LDA run on an antiparallel bilayer of CdI2-type ZnBr2 on ZrS2 sliding from AbC AcB to AbC BaC stacking, sites lettered from the bottom, anions in capitals, strained to a common lattice (remark: not checked against measurements; the LDA lacks long-range dispersion) finished: interlayer binding energy per area in AbC AcB stacking = 9.78 meV/Å^2
optB86b-vdW run on WS2/MoS2/WS2 trilayer with AbA CaC AcA stacking (bottom to top), stacking listed bottom to top, anions in uppercase, layers strained to a common in-plane lattice constant (remark: not checked against measurements; this method probably binds layers somewhat too strongly) finished: E_b per interface = 25.21 meV/Å^2
optB86b-vdW run on single GaS sheet on a polar monolayer Ga2Te3 substrate of the α-In2Se3 structure type, 30°-twisted 2×2-on-√3×√3 heterostructure, misfit strain in the polar layer, its octahedral side in contact, its dipole directed away from GaS (remark: not checked against measurements; sensitive to the choice of valence shells) finished: interlayer cohesive energy = 16.17 meV/Å^2, interlayer gap Δz between the interfacial atomic planes = 3.510 Å
LDA run on bilayer of α-In2Se3-type In2Te3 (fourfold side up) on α-In2Se3-type In2Te3 (fourfold side down) sliding from AbBcA BcAaB to AbBcA CaBbC stacking, stacking listed bottom to top, anions in uppercase (remark: not checked against measurements; a layer's own planes slip at some shifts, so it may keep its form only by symmetry; the LDA lacks long-range dispersion) finished: interlayer binding energy (in AbBcA BcAaB stacking) = 16.17 meV/Å²
rev-vdW-DF2 run on 6-layer WS2 in AbA CaC BcB CaC AbA BcB stacking, stacking listed bottom to top, anions in uppercase (remark: not checked against measurements; this method probably binds layers somewhat too strongly) finished: E_b per interface = 22.57 meV/Å^2
optB86b-vdW run on antiparallel bilayer of GaSe-type AlS sliding from AbbA BaaB to AbbA CbbC stacking, stacking listed bottom to top, anions in uppercase (remark: not checked against measurements; this method probably binds layers somewhat too strongly) finished: interlayer binding energy (in AbbA BaaB stacking) = 19.64 meV/Å², ΔE_s per unit cell, starting from AbbA BaaB stacking = 12.42 meV per unit cell, sliding barrier per area (out of AbbA BaaB stacking) = 1.130 meV/Å², interlayer slip barrier out of AbbA CbbC stacking = 10.97 meV per unit cell
optB86b-vdW run on monolayer WSe2 on bilayer MoSe2 with the bottom-to-top stacking sequence AbA CaC AcA, stacking listed bottom to top, anions in uppercase, layers strained to a common in-plane lattice constant (remark: not checked against measurements; sensitive to the choice of valence shells) finished: E_b per interface = 25.17 meV/Å^2
optB86b-vdW run on 1L H-WTe2 on polar 1L CuInP2S6, √3×√3 on 1×1 cells, rotated by 30°, the polar layer strained to fit, the polar layer's dipole towards H-WTe2, which lies on its side with the Cu (remark: not checked against measurements; sensitive to the choice of valence shells) finished: interlayer cohesive energy = 23.96 meV/Å^2, interlayer gap Δz between the interfacial atomic planes = 3.300 Å